First-principles data

SCAN predicts that substitutional Ge on the In site in rhombohedral indium(III) oxide (25% Ge doping) has a calculated largest eigenvalue gap in the neighborhood of the Fermi level of 1.060 eV and a calculated E_gap (HOMO-LUMO) of 0.000 eV. Experiment gives undoped In2O3 (corundum (α), R-3c) an optical gap of 3.7 eV.
DFT-PBEsol predicts that a neutral vacant Te site (site 4 of 4) in Cd2Zn3SeTe4 [Cm] (calculated in a cell of 30 atoms) has a calculated largest eigenvalue gap in the neighborhood of the Fermi level of 0.818 eV and a calculated E_gap (HOMO-LUMO) of 0.818 eV.
DFT-HSE06 gives a neutral S vacancy (site 4 of 8) in Al4GeSiS10 [Pmn21] (32-atom cell) a calculated largest eigenvalue gap in the neighborhood of the Fermi level of 2.941 eV and a calculated E_gap (HOMO-LUMO) of 2.941 eV.
HSE03 predicts that Ga substituting for Ge (site 2 of 2) in HfZrGe2O8 [I-4] (1 in 4) has a calculated largest eigenvalue gap in the neighborhood of the Fermi level of 5.236 eV, a calculated E_gap (HOMO-LUMO) of 0.000 eV, a total magnetic moment per cell of 1 Bohr magnetons and a maximum local spin moment of 0.139 Bohr magnetons.